Simulation summary

Within HSE06 on r2SCAN geometries, an O atom (bonded to 2 In and 2 Zn at 1.90 to 2.29 Å) in amorphous In-Ga-Zn oxide (In:Ga:Zn = 3:1:2) (defect-free, quenched sample 1) (remark: such values missed their lab check; a learned potential made the glass) is found to have a ¹⁷O quadrupole coupling constant (C_Q) of -2.63 MHz.